AlGeSb (P-3m1) by PET-OMAD-S (machine-learned potential) -> energy of formation 0.05 eV per atom